Computed values

formula, symmetry, system, method, remark, result
"amorphous mixed oxide of indium, gallium and zinc in the atomic proportions 2:1:3", -, "O atom (bonded to 2 In and 1 Zn; 3.75 Å from the defect) at an O vacancy holding two H (charge 0; as two H on metals; the missing O was bonded to 2 In and 2 Zn; nearest metals In at 2.2 Å, In at 2.2 Å, Zn at 2.4 Å, Zn at 3.1 Å and Zn at 3.1 Å)", HSE06 on r²SCAN geometries, such values missed their lab check; a learned potential made the glass, ¹⁷O quadrupole coupling constant (C_Q) 5.28 MHz
Ge(C7H4O3)(OH)3⁻ (aq), -, "trigonal bipyramidal, singlet, ligand bound by 1 carboxyl O and 1 phenolic O; ligand, in any protonation state: salicylate", B3LYP-D4/C-PCM with no outer waters, -, highest harmonic frequency 3801 cm^-1
amorphous Ga2O3, -, "O atom (bonded to 3 Ga; 2.96 Å from the defect) at an O vacancy (charge 0; the missing O was bonded to 3 Ga; nearest metals Ga at 1.6 Å, Ga at 1.8 Å, Ga at 2.1 Å, Ga at 3.1 Å and Ga at 3.3 Å)", r²SCAN, such values missed their lab check; a learned potential made the glass, ¹⁷O quadrupole coupling constant (C_Q) 5.95 MHz; electric field gradient asymmetry parameter 0.38
α-BeO, -, "boron on the oxygen site, charge state -3", GGA-PBEsol, -, nearest-neighbor B–Be distance (2 Be atoms) 1.69 Å; force constant k of the B–Be stretch (2 nearest Be atoms) 13.9 eV/Å²; d(B–Be) for the 3rd–4th nearest Be atoms 1.75 Å; B–Be bond-stretching force constant k (3rd–4th closest Be atoms) 10.6 eV/Å²; d(B–Be) for the 5th nearest Be atom 1.78 Å; k_stretch(B–Be) for the 5th nearest Be 7.5 eV/Å²
gas-phase protolysis Ti(N(CH3)2)2Cl2 + HI → Ti(N(CH3)2)2ClI + HCl, -, -, PW6B95-D3(BJ)//ωB97X-D3(BJ), the same calculation in ωB97M-V missed its lab check on transition metals' reaction enthalpies, reaction enthalpy ΔH_r (298 K) 4.9 kJ/mol
the reaction Rh(MeCp)(chd)* → Rh(MeCp)* + chd* on Rh(211) precovered with 7.9 O per nm², -, "1.78 nm² cell, chd: 1,3-cyclohexadiene", optB88-vdW//rev-vdW-DF2, "the same calculation in rev-vdW-DF2 missed its lab check on clean surfaces' barriers; the barrier may be too high, as the path starts above the reactants' lowest state; the surface itself rearranges; the layer rearranges into a higher form than its reference, and a lower one may exist", TS energy vs. gas-phase reactant -0.44 eV
InN (space group P63mc) with 2.78% Se occupancy of the N sites (8.9×10²⁰ Se atoms per cm³), -, "periodic charge-neutral doping, pristine r2SCAN lattice constants, SOC not included", TASK on r²SCAN geometries, not checked against measurements, "VBM shift upon doping, with host-core alignment -0.033 eV; fraction of spectral weight preserved at the valence band edge 97 %; proportion of the VBM wavefunction residing on Se 1.2 %; energy shift of the bottom of the conduction band on doping, with the cores of the host atoms lined up -0.035 eV; remaining spectral weight at the bottom of the conduction band 98 %; selenium character of the conduction band edge 0.9 %"
α-cristobalite SiO2(101) surface with 4.9 single silanol groups/nm², -, "reaction O-SnBr3* + H2O → O-SnBr2(OH)* + HBr (co-reactant's ligand exchange; following O-H* + SnBr4 → O-SnBr3* + HBr; the grafted Sn is bonded to one O of the surface), cell area 1.63 nm²", HSE06-D3(BJ)//r²SCAN+rVV10 with a CCSD(T) cluster correction, r2SCAN+rVV10 missed its lab check on barriers, "activation energy from the adsorbed state 1.26 eV; energy of the transition state with respect to the infinitely separated reactants 0.39 eV; reverse activation barrier E_a,r with respect to the adsorbed products 0.22 eV; overall E_a (max. rise from any state to a later state, incl. desorption) 1.44 eV"
theta-Al2O3, -, "fluorine-fluorine pair (F_{O}–F_{O}), charge +1, spin 1/2, on the O site with 3 Al at a mean 1.83 Å and the O site with 3 Al at a mean 1.79 Å, about C1 symmetry, nucleus: Al with 3 O at 1.75 to 1.80 Å and 1 F at 1.98 Å, 2.71 Å from the atom with the most spin", HSE06, this charge is never the stable one, ²⁷Al C_Q 17.7 MHz; asymmetry parameter η 0.41; spin-up minus spin-down electron count in the atom's Voronoi cell 0.237 electrons; atomic s spin population ρ_s (PAW sphere) 0.039 electrons; N_p↑ − N_p↓ in the atom's PAW sphere 0.048 electrons; d-orbital spin population in the atom's PAW sphere 0.018 electrons
interstitial H in amorphous In-W-Zn oxide (In:W:Zn = 3:1:2), -, "charge -1, as a hydroxyl whose O is bonded to Zn at 2.15 Å, Zn at 2.17 Å, In at 2.19 Å, with the next O 1.97 Å from H", r²SCAN, a learned potential made the glass; this method's wavenumbers just missed their lab check, harmonic O-H stretching frequency 3492 cm^-1; O-H bond length 0.977 Å; Bader charge of the hydrogen atom 0.57 e
alpha-Ge, -, "bismuth–vacancy pair (Bi_{Ge}–Va_{Ge}), at the measured lattice, charge -2, spin 1/2, about Cs symmetry, nucleus: Ge with 4 Ge at 2.45 to 2.46 Å, 4.24 Å from the atom with the most spin, mean of 2 alike", HSE06, probably depends on the cell's size; sensitive to the k-mesh; the isotropic part lacks core polarization, "principal HFCC A(⁷³Ge), smallest in magnitude -2.12 MHz; ⁷³Ge hyperfine principal value A_2 (ordered by magnitude) -2.21 MHz; principal ⁷³Ge HFCC of greatest magnitude -5.52 MHz"
CoAl, Pm-3m, "free-standing 1.47 nm diameter [111] nanowire, 74 atoms per repeat, as Al37Co37", GGA-PBEsol, not checked against measurements, energy per atom relative to the bulk crystal at 0 K 0.516 eV/atom; (E − E_bulk)/A at 0 K (A the nominal surface area) 2.71 J/m2
"In-doped 4H-SiC (P6₃mc, 0.781% of C sites substituted, 3.8×10²⁰ cm⁻³)", -, "periodic supercell, dopant charge state q = 0, h site next to 4 Si, undoped r2SCAN cell parameters, site point group 3m, SOC not included", TASK on r²SCAN geometries, "not checked against measurements; another form is close in energy, and other methods may prefer it", "computed majority-channel In p gap-level centroid, E − E_VBM 1.29 eV; computed minimum energy of the majority-spin In p impurity band in the band gap, measured from the valence-band edge 1.10 eV; computed E_top of the majority-spin In p gap level − E_VBM 1.60 eV; occupancy of the majority-spin In p level in the band gap 100 %; localisation on In of the majority-spin In p defect level in the gap 32 %"
IrSi, "Pnma, no. 62", "one Cl atom captured by the Ir monovacancy, Cl coordinated by 4 Si and 1 Ir", r²SCAN, "not checked against measurements; the small cell strains the interstitial, raising its energy", binding energy of interstitial chlorine to the vacancy excluding ZPE (positive for attraction) 3.34 eV; interstitial Cl–vacancy binding energy including zero-point energy (positive = attractive) 3.36 eV
monoclinic HfO2, -, "selenium on the oxygen site, charge -1, spin 1/2, on the O site with 3 Hf at a mean 2.08 Å, about C1 symmetry, nucleus: O with 4 Hf at 2.13 to 2.27 Å, 2.13 Å from the atom with the most spin", PBEsol on HSE06 geometries, -, ¹⁷O isotropic hyperfine coupling constant 1.93 MHz; electron–nuclear dipolar coupling constant T for ¹⁷O (A∥ = A_iso + 2T) -5.43 MHz; quadrupolar coupling constant χ of oxygen-17 -0.31 MHz; spin-up minus spin-down electron count in the atom's Voronoi cell 0.068 electrons
"a-InGaZnO4 (low density, 5.24 g/cc)", -, "O atom (bonded to 1 In, 1 Ga and 1 Zn; 2.84 Å from the defect) at an O vacancy with one H 2.5 Å away (charge -1; as H on metal; the missing O was bonded to 1 In and 2 Zn; the metals nearest to the vacant site are Zn at 1.2 Å, In at 1.9 Å, Zn at 2.8 Å, Ga at 3.1 Å and Ga at 3.4 Å)", r²SCAN, "not checked against measurements; a learned potential made the glass; metals trap two of the electrons, and in HSE06 such forms are almost never as stable as charge +1; without the cell's charged background, about 0.2 eV higher per unit of positive charge; with the core hole its sign may differ", "initial-state oxygen 1s core-electron binding energy minus its mean value in the film without defects -0.27 eV; O 1s BE shift (initial state only, same atom, defective minus pristine) -0.21 eV"
wurtzite ZnO, -, "indium-nitrogen pair (In_{Zn}–N_{O}), charge +1, spin 1/2, about C1 symmetry, nucleus: O with 4 Zn at 1.96 to 2.05 Å, 3.19 Å from the atom with the most spin", r²SCAN on HSE06 geometries, in a test radical the isotropic part was over 25% off the all-electron value, ¹⁷O isotropic hyperfine coupling constant -8.21 MHz; electron–nuclear dipolar coupling constant T for ¹⁷O (A∥ = A_iso + 2T) -8.62 MHz
ZrSiO4, "I41/amd, no. 141", "fluorine-vacancy pair (F_{O}–Va_{O}), charge -2, spin 1/2, about Cs symmetry, nucleus: O with 1 Si at 1.63 Å and 2 Zr at 2.06 to 2.34 Å, 2.34 Å from the atom with the most spin, mean of 2 alike", PBEsol on HSE06 geometries, -, ¹⁷O isotropic hyperfine coupling constant -0.71 MHz; electron–nuclear dipolar coupling constant T for ¹⁷O (A∥ = A_iso + 2T) -2.18 MHz; quadrupolar coupling constant χ of oxygen-17 -2.99 MHz; spin-up minus spin-down electron count in the atom's Voronoi cell 0.019 electrons
perovskite SrZrO3 supercell of 8 formula units with 1 Zr replaced by Al and another 1 by Nb, -, "most stable configuration found, fully relaxed, P-1 symmetry, pseudocubic a ≤ b ≤ c", r²SCAN+rVV10, this method missed its lab check, soft-mode frequency ω_s in the a direction 66 cm^-1; soft TO mode frequency for E ∥ b 66 cm^-1; soft-mode frequency along the c axis 66 cm^-1; proportion of the ionic dielectric response along a arising from the soft phonon 0.20; ratio of the soft-mode dielectric strength to the ionic permittivity along b 0.38; fraction of the c-axis ionic permittivity due to the soft mode 0.24
isolated Bi adatom at the A step of stepped Ti(0001) (square microfacet), -, -, transition-state theory on r²SCAN+rVV10 with PBEsol's prefactor, "this method missed its lab check on barriers; only a scale, as the barrier is under 3 kT", rate constant k(25 °C) per path for terrace hops 1.6e+11 s⁻¹; rate constant k(100 °C) per path for terrace hops 2.2e+11 s⁻¹; rate constant k(250 °C) per path for terrace hops 3.2e+11 s⁻¹; rate constant k(400 °C) per path for terrace hops 4e+11 s⁻¹
"hydrolytic cleavage of the Si-O linkage of Si(CH2OH)(OH)2-OSiH3 by water, assisted by H3PO4(aq) (cluster model, low-k film or silane monolayer)", -, "3 added explicit waters, c(etchant) = 1 mol/L, along the associative path", ωB97M-V/SMD//B3LYP-D4, this method missed its lab check, electronic energy of the pre-reaction complex with respect to the separated reactants -60.6 kJ/mol; electronic energy of the adduct intermediate relative to the separated reactants -4.7 kJ/mol; electronic energy of the second transition state (Si–O bond breaking with hydrogen transfer) with respect to the isolated reactants 11.2 kJ/mol; electronic energy of the product complex relative to the isolated reactants -41.1 kJ/mol
"loss of one H atom from adsorbed HCOOH to the Mo(110) surface, leaving COOH* and H*, at a N(CH3)2 precoverage of 2.7 per nm²", -, supercell area of 1.12 nm², optB88-vdW//rev-vdW-DF2, the same calculation in rev-vdW-DF2 missed its lab check on clean surfaces' barriers; any barrier to entering the layer is left out, TS energy vs. gas-phase reactant -1.22 eV
O interstitial near the o-Hf0.5Zr0.5O2(100)/a-Al2O3 interface, -, "4.1 Å deep in the amorphous Al2O3 measured from interface #1, number of Al bonds 3 for charge 0 e and 3 for charge -2 e", HSE06, one site in one model; its depth differs with its charge, "total spin moment in charge state -1 1 Bohr magnetons; closest-neighbor bond length of the O atom, to Al, charge state -1 1.835 Å; q_IAO(O), charge state -1 -0.70 e; largest Hirshfeld atomic magnetic moment, on O, in charge state -1 0.47 Bohr magnetons"
HfF4 bulk, C2/c, etch reaction HfF4(s) + 4 H2O(g) → Hf(OH)4(g) + 4 HF(g), r²SCAN+rVV10, -, ΔE_rxn per atom removed (overall reaction) 4.99 eV